First-principles data

| Crystal | Symmetry | System | Method | Result |
|---|---|---|---|---|
| CoAg | P-3m1 | (10-10) surface, 7.0 Å film | EAM (force field) | surface energy σ 1.10 J/m² |
| indium gallium aluminum antimonide (InGaAl₂Sb₄) | Amm2, orthorhombic | zinc-for-gallium substitution (site 2 of 2), substituted fraction x = 1/4 | PBEsol | calculated largest spacing between adjacent energy levels near the Fermi level 0.413 eV; calculated E_gap (HOMO-LUMO) 0.000 eV |
| K₃SiTe₃ | C2/m, monoclinic | boron-for-silicon substitution, substituted fraction x = 1/4 | HSE06 | calculated largest spacing between adjacent energy levels near the Fermi level 1.345 eV; calculated E_gap (HOMO-LUMO) 1.135 eV; M_tot per cell 1 μ_B; maximum site-projected spin moment 0.173 μ_B |
| V3FePt12 | P4/mmm | Au substituting for Pt (site 2 of 5), 4.17% Au | PBEsol+SOC | density of states N(E) averaged over approximately EF ± 0.4 eV 1.098 states/eV per atom; M_tot per cell 15.22 μ_B; maximum site-projected spin moment 3.214 μ_B; highest atom-resolved orbital moment mL in absolute value 0.086 μ_B |